{"compound": "orthorhombic tungstic oxide", "space_group": "#63", "system": "+3.6% uniaxial strain along [001]", "method": "PBE0@PBE", "theoretical smallest direct gap [eV]": 3.305, "experiment": "unstrained WO3 (P21/c): smallest direct gap 3.5 eV (direct optical gap, photoelectrochemical)"}
{"compound": "orthorhombic carborundum", "space_group": "#44", "method": "DFT (PBEsol)", "theoretical smallest direct gap [eV]": 1.076, "experiment": "SiC (3C, F-43m): smallest direct gap 6.0 eV (298 K)"}
{"compound": "hexagonal MgIn2HfO6", "space_group": "#187", "method": "r²SCAN+rVV10", "theoretical smallest direct gap [eV]": 0.507}
{"compound": "monoclinic Ga3AlB2N6", "space_group": "#8", "method": "HSE06@PBE", "theoretical smallest direct gap [eV]": 4.125}
{"compound": "YAH (yttrium monoaluminate)", "method": "PBE0", "theoretical smallest direct gap [eV]": 6.260}
{"compound": "cubic lead zirconium oxide", "space_group": "#221", "system": "on the lattice of PbTiO3", "method": "optB88-vdW", "theoretical smallest direct gap [eV]": 2.527}
{"compound": "α-stannous oxide", "space_group": "#129", "system": "+2.4% biaxial strain in the (001) plane", "method": "PBE+D3(BJ)", "theoretical smallest direct gap [eV]": 1.832, "experiment": "unstrained SnO (P4/nmm): smallest direct gap 2.27 eV"}
{"compound": "orthorhombic SiGe", "space_group": "#44", "method": "hybrid DFT (HSE06)", "theoretical smallest direct gap [eV]": 1.058}
{"compound": "TaNbO5", "space_group": "P21/m", "system": "+3% biaxial strain in the (001) plane", "method": "HSE06@PBE", "theoretical smallest direct gap [eV]": 3.582}
{"compound": "hexagonal HgZnS2", "space_group": "#186", "system": "at 4.5 GPa", "method": "HSE06@PBE", "theoretical smallest direct gap [eV]": 1.498}
{"compound": "rhombohedral CdInAlO4", "space_group": "#160", "method": "PBE+D3(BJ)", "theoretical smallest direct gap [eV]": 1.101}
{"compound": "rhombohedral As2SeTe2", "space_group": "#160", "method": "hybrid DFT (HSE06)", "theoretical smallest direct gap [eV]": 0.379}